Computed values

crystal	space group	system	method	remark	result
one boron atom introduced into the amorphous TaN structure	-	in one cell, at the highest saddle of the easiest endless path, with nearby atoms N 2.03, Ta 2.08, Ta 2.13, Ta 2.26, Ta 2.27, Ta 2.28, Ta 2.53 Å away	r2SCAN	a learned potential made the glass; no mode is imaginary here, as the unstable one also moves the host	wavenumber of the lowest of three localised boron modes in a rigid host 337 cm-1; intermediate of the three vibrational eigenfrequencies of the B atom in a static host 612 cm-1; wavenumber of the highest of three localised boron modes in a rigid host 913 cm-1
GaF3(01-12) with a single extra GaF3 formula unit	-	reaction Ga* + F* + Zn(C2H5)2(g) → Ga(C2H5)* + ZnF(C2H5)(g) at the added Ga atom (originally bonded to 6 F), 2.01 nm² cell	r2SCAN+rVV10	not checked against measurements	ΔE_rxn for the ligand-uptake step -0.78 eV
amorphous In-Ga-Zn oxide (In:Ga:Zn = 2:1:3)	-	O atom (bonded to 1 In and 3 Zn; 2.86 Å from the defect) at an O vacancy (charge +2; the missing O was bonded to 1 In, 1 Ga and 2 Zn; nearest metals Zn at 2.1 Å, Zn at 2.3 Å, In at 2.4 Å, Ga at 2.4 Å and Zn at 3.3 Å)	HSE06 on r2SCAN geometries	such values missed their lab check; a learned potential made the glass	¹⁷O C_Q 2.21 MHz
amorphous SiBCN (hydrogen content 8 at.%, cell composition Si28B24N54C8H10)	-	reaction B-N + HBr → B-Br + H-N of one molecule with one B-N bond, at one 1.44 Å bond picked as typical, with the attacked B bonded to 2 N and 1 C, and the leaving N to 2 B and 1 Si at angles of 98° and 129° to the bond	rev-vdW-DF2 on r2SCAN+rVV10 geometries	the same calculation in r2SCAN+rVV10 missed its lab check on reaction energies; the glass is a bond-switching model; this glass's gap and easiest reactions may be those of defects; the attacked bond doesn't fully break	reaction energy ΔE referenced to the isolated molecule and the bare glass, negative if favorable 0.51 eV
first transition state in the aqueous cleavage of the Nb-N bond of NbO(OH)2-NHNbO(OH)2 (a cluster model of the oxidised surface of a nitride of Nb) by HF with H3O⁺	-	3 further explicit waters, etchant at 1 mol/L, its parts already together, a path on which the metal first binds the new group; at this point: Nb-F forms and H transfer	B3LYP-D4/C-PCM	-	magnitude of the unstable-mode frequency 102 cm-1
gaseous PtF5	-	name: platinum pentafluoride	G0W0@ωB97X-D3(BJ)//ωB97X-D3(BJ)	not checked against measurements	electron binding energy of occupied level 1, numbered downward from the highest with degenerate levels taken together 13.5 eV; electron binding energy of occupied level 2, numbered downward from the highest with degenerate levels taken together 13.7 eV; electron binding energy of occupied level 3, numbered downward from the highest with degenerate levels taken together 14.3 eV; electron binding energy of occupied level 4, numbered downward from the highest with degenerate levels taken together 14.9 eV; electron binding energy of occupied level 5, numbered downward from the highest with degenerate levels taken together 15.3 eV; electron binding energy of occupied level 6, numbered downward from the highest with degenerate levels taken together 15.7 eV
clean GaAs(110) surface under −3.0% in-plane strain	-	reaction AsH3(g) → AsH2* + H* (dissociative adsorption; AsH2 goes to the Ga atom and H to the As atom) at two bonded surface atoms (bare Ga and bare As), 1.27 nm² cell	transition-state theory on r2SCAN+rVV10	this method missed its lab check on barriers	log₁₀ of the rate of crossing the barrier from the gas, per free site, in s⁻¹, at p = 1 Torr and T = 400 °C -1.6; log₁₀ of the rate of crossing the barrier from the gas, per free site, in s⁻¹, at p = 1 Torr and T = 550 °C -0.8; log₁₀ of the rate of crossing the barrier from the gas, per free site, in s⁻¹, at p = 1 Torr and T = 700 °C -0.1; base-10 logarithm of the rate constant (s⁻¹) at 400 °C, with the adsorbed state as the initial state 4.4; base-10 logarithm of the rate constant (s⁻¹) at 550 °C, with the adsorbed state as the initial state 5.9; base-10 logarithm of the rate constant (s⁻¹) at 700 °C, with the adsorbed state as the initial state 7.0
cubic magnesium oxide	Fm-3m	Ti_Mg-B_Mg complex, charge +2, spin 1/2, about C1 symmetry, nucleus: Ti with 6 O at 1.97 to 2.15 Å, part of the defect and with the most spin	PBEsol on HSE06 geometries	transition-metal guests' couplings missed their lab check; the orbital term is left out, and may be large	axial component of the ⁴⁷Ti hyperfine tensor, (A∥ − a_iso)/2 16.0 MHz
alpha-alumina	R-3c	Rh_Al, charge +1, spin 1/2, about C1 symmetry, nucleus: Rh with 6 O at 1.94 to 1.98 Å, part of the defect and with the most spin	r2SCAN on HSE06 geometries	transition-metal guests' couplings missed their lab check; the orbital term is left out, and may be large	¹⁰³Rh isotropic hyperfine parameter a 42.9 MHz; anisotropic ¹⁰³Rh hyperfine constant b (A∥ = a + 2b) -20.0 MHz
excess Zn atom in non-crystalline Na2Si2O5	-	charge 0, mean over cells' lowest sites	r2SCAN	this method missed its lab check; a learned potential made the glass	nearest-neighbor distance of Zn 2.04 Å
bare GaN(10-10)	-	surface Ga atom (bonded to H and 3 N; 0.1 Å above the adsorbate-free surface's top heavy atom) beside reacted SiH3(NiPr2) (split into C6H16NSi (on Ga and N) and H (on Ga)), coverage 1.01 per nm²	PBEsol ΔSCF on r2SCAN+rVV10 geometries	its lab check passed, but had no case like this; its calibration, in a metal, may not carry over; other products may be lower	Ga 2p3/2 binding energy (referenced to the vacuum level of the adsorbate-free surface, calibrated to one measured line) 1121.93 eV
AlN(0001), with three F for every four top Al atoms	-	O atom (bonded to C, and to Al of the surface) of intact adsorbed acetylacetone (enol), coverage 1.00 per nm²	r2SCAN ΔSCF on r2SCAN+rVV10 geometries	not checked against measurements; the slab has an unscreened polarization field; a bond of the surface opens	core-level shift (CLS) of O 1s with respect to O bound to C in the free acetylacetone molecule 1.40 eV; initial-state part of the O 1s shift (relative to O bonded to C in gaseous Hacac) 2.51 eV; screening (final-state) part of the O 1s binding-energy shift vs. O bonded to C in gas-phase acetylacetone -1.11 eV
CuAu-I ordered InGaAs2	P-4m2	Re on Ga's site, net spin 1 μB at charge +1 and 0 μB at charge 0	HSE06	-	transition level ε(+/0) measured from the VBM 0.42 eV; transition level ε(+/0) measured down from the CBM 0.21 eV
tetragonal Al3Ru2	I4/mmm	Cr diffusion via vacancies, on Al's site, paired with a vacancy of Al	r2SCAN	not checked against measurements; an upper bound; activation energies built on it missed their lab check	activation energy for migration within the (001) plane 0.92 eV; upper bound on the migration barrier for three-dimensional diffusion 3.68 eV; peak energy of the highest impurity–vacancy exchange step, measured from the most strongly bound impurity–vacancy pair 0.66 eV
a rearranged form of bare C54-TiSi2(001), after adsorbing 7.7 Br per nm²	-	1.57 nm² cell	r2SCAN+rVV10	a rebuilt layer, which a real surface needn't reach	work function (WF) 5.40 eV; modification-induced work function change, ΔΦ 0.90 eV
bixbyite indium oxide	Ia-3	Ga_In, S6-symmetric In site, charge +2	PBEsol (partly with r2SCAN force constants) + T-matrix	not checked against measurements; the defect's scattering is probably a little low; a charged defect's resonance can depend on the cell's size; rough, as an atom is too loosely held to be harmonic	lowest phonon resonance frequency (sharp or broad resonance) in the scattering phase shifts 2.1 THz
bilayer van der Waals heterostructure of CdCl2 on SnSe2 in the antiparallel AbC BaC configuration	-	sites lettered from the bottom, anions in capitals, strained to a common lattice	optB86b-vdW	not checked against measurements	calculated bandgap 0.7 eV
Ga vacancy (V_Ga) near the Al2O3/Ga-terminated GaAs(001) interface	-	3.2 Å into the GaAs from interface 1, the upper cation-terminated (001) face of GaAs against Al2O3, at a site bonded to 4 As	HSE06	one site in one model; a metastable level; includes a wider rearrangement of the stack; not converged with the cell's size; this method missed its lab check; includes rebonding	optical (vertical) defect level for charge -2 → -1, referenced to the valence band edge of GaAs 0.16 eV; energy gained by relaxing the defect in charge state -1 from the geometry of charge state -2 0.98 eV; mass-weighted displacement ΔQ between charge states -1 and -2 15.4 amu^½ Å
substitutional Hf at the Mo site 0.1 Å below the Mo/Si-terminated (110) surface of tetragonal MoSi2	-	-	RPBE on rescaled rev-vdW-DF2 geometries	the same calculation in rev-vdW-DF2 missed its lab check on pure metals	substitution energy of Hf for Mo relative to bulk Hf and bulk Mo -0.15 eV; solute segregation energy (zero at the corresponding site 4.6 Å deep, negative where this site is more stable) -1.21 eV
second transition structure in the aqueous cleavage of the germanium-germanium bond of Ge(GeH3)(OH)2-GeH3 (a cluster model of germanium) by OH⁻	-	6 further explicit waters, etchant at 1 mol/L, associative path; at this point: Ge-Ge breaks	B3LYP-D4/C-PCM	-	Ge–Ge(leaving group) distance 3.245 Å; magnitude of the unstable-mode frequency 65 cm-1
amorphous In-Ga mixed oxide with a molar In-to-Ga ratio of 1:5	-	O atom (of a hydroxyl; neighbours Ga at 1.91 Å (which has 4 O), Ga at 1.95 Å (5 O); H at 0.992 Å; 0.99 Å from the defect) at interstitial H (charge +1; as a hydroxyl; nearest metals Ga at 2.3 Å, Ga at 2.5 Å, Ga at 2.6 Å, Ga at 2.7 Å and Ga at 2.9 Å)	r2SCAN ΔSCF	a learned potential made the glass; without the cell's charged background, about 0.2 eV higher per unit of positive charge	ΔBE(O 1s) relative to the O mean in the defect-free film 1.57 eV
baddeleyite-type hafnium oxide	-	H_i-Ta_Hf complex, net spin 1 μB at charge -1 and 2 μB at charge -2, in a metastable form at charge -1	DD-r2SCAN	the pair isn't bound at some charges; the host also self-traps holes; such values missed their lab check	vertical emission energy for radiative capture of a hole by the defect in charge state -2 4.78 eV
amorphous InGaZnO_x (In/Ga/Zn molar ratio 3/1/1)	-	In atom (neighbours O at 2.10, 2.11, 2.20 and 2.21 Å; H at 1.82 Å; nearest metal In at 3.24 Å; 1.82 Å from the defect) at an O vacancy with one H 3.9 Å away (charge +1; as H on metal; the missing O was bonded to 1 In and 3 Zn; the metals nearest to the vacant site are Zn at 2.0 Å, Zn at 2.1 Å, Zn at 2.4 Å, In at 2.5 Å and In at 3.0 Å)	LAK ΔSCF on r2SCAN geometries	not checked against measurements; a learned potential made the glass; without the cell's charged background, about 0.2 eV higher per unit of positive charge	ΔBE(In 3d) relative to the In mean in the defect-free film 0.22 eV
fluorinated wurtzite ZnO(10-10) with 11.9 F per nm²	-	In atom (in C2H6In; bonded to 2 C, and to O and F of the surface) of reacted InMe3 (split into C2H6In (on F and O) and CH3 (on Zn)), coverage 0.75 per nm²	r2SCAN ΔSCF on r2SCAN+rVV10 geometries	not checked against measurements; the surface is metastable, as it has a lower form; other products may be lower	In 3d5/2 core-level shift vs. In bonded to 3 C in gas-phase TMIn 0.82 eV; initial-state part of the In 3d5/2 binding-energy shift relative to In bonded to 3 C in gaseous InMe3 1.90 eV; In 3d5/2 final-state shift ΔE_fs, referenced to In bonded to 3 C in the free TMIn molecule -1.08 eV
Ta(CH3OH)(CH3O)4(NH2)* on the N-terminated ε-TaN(10-11) surface	-	-	rev-vdW-DF2	some starts fell apart, so it may be short-lived	net charge of the adsorbed species by Bader analysis -0.47 e; work function change upon adsorption at one adsorbate per 1.96 nm² -0.63 eV; upper end of the adsorbate's harmonic vibrational spectrum 3553 cm-1
one Cu adatom at the triangular-microfaceted B step of the Mg(0001) surface	-	-	transition-state theory on PBEsol with r2SCAN+rVV10's prefactor	the same calculation in r2SCAN+rVV10 missed its lab check on barriers; the adatom is metastable, as it's lower once it enters or rearranges the surface; only a scale, as the barrier is under 3 kT	Γ_hop per path on the terrace at 25 °C 9.6e+11 s⁻¹; Γ_hop per path on the terrace at 100 °C 1.1e+12 s⁻¹; Γ_hop per path on the terrace at 250 °C 1.3e+12 s⁻¹; Γ_hop per path on the terrace at 400 °C 1.5e+12 s⁻¹
gaseous Ti(NCO)(NMe2)3	-	name: tris(dimethylamido)(isocyanato)titanium	PBE0-D3(BJ)//ωB97X-D3(BJ)	not checked against measurements	ionization energy without geometry relaxation 7.94 eV; first adiabatic ionization energy 7.19 eV; adiabatic EA 0.83 eV; VDE (anion) 1.46 eV
reaction of [Ge(H2O)4]²⁺ with C2H3O2⁻ in water to give [Ge(C2H4O2)(OH)(H2O)]⁺ and 2 H2O	-	ligand, in any protonation state: acetate	DLPNO-CCSD(T)/CBS//B3LYP-D4 plus ωB97M-V/SMD solvation with no outer waters	the same calculation in ωB97M-V/SMD missed its lab check; the method's mean absolute error on like measurements is 9.5 log units	log10 of the stability constant at 25 °C 18.7
bare TiO2 anatase (101) surface	-	O atom (bonded to C, and to Ti of the surface) of intact adsorbed acetic acid, coverage 0.86 per nm²	r2SCAN ΔSCF on r2SCAN+rVV10 geometries	-	O 1s binding energy (referenced to the vacuum level of the adsorbate-free surface, calibrated to one measured line) 537.93 eV; O 1s relative binding energy (substrate line set to zero) 2.34 eV; initial-state part of BE(O 1s) − BE(substrate O 1s) 0.58 eV; final-state (screening) contribution to the O 1s binding energy shift from the substrate line 1.76 eV
the reaction Mo((CH3)3CN)2Cl2* → Mo((CH3)3CN)2Cl* + Cl* on Mo(110) precovered with 2.3 (CH3)3CN per nm²	-	1.75 nm² cell	rev-vdW-DF2	the saddle has no imaginary mode on a rigid slab	molybdenum-chlorine distance in the activated complex (bond being broken) 3.52 Å; total net Bader charge of the adsorbed species in the TS geometry -1.83 e; ZPE correction to E_a,fwd 0.00 eV
bare α-quartz SiO2(0001) surface closed by Si–O–Si bridges	-	surface O atom (bonded to 2 Si, and to Al of the adsorbate; 0.1 Å above the adsorbate-free surface's top heavy atom) beside intact adsorbed AlMe2Cl, coverage 0.70 per nm²	r2SCAN+rVV10	-	interatomic distance between bonded O and Si atoms 1.65 Å; interatomic distance of the O-Al bond (substrate to adsorbate) 2.25 Å
aqueous cleavage of the Si-O bond of Si(OH)2-O in the ring Si(OH)2O(SiH2O)4 (a cluster model of SiO2) by OH⁻ with N(CH3)4⁺	-	3 further explicit waters, etchant at 1 mol/L, its parts already together, associative path	ωB97M-V/C-PCM//B3LYP-D4	this method missed its lab check	overall free-energy barrier ΔG‡ (25 °C, largest climb from the reactants or any earlier minimum) 51.7 kJ mol⁻¹; log10 of the pseudo-first-order Eyring rate constant per bond in s⁻¹ at 25 °C and 1 mol/L preassociated etchant 3.7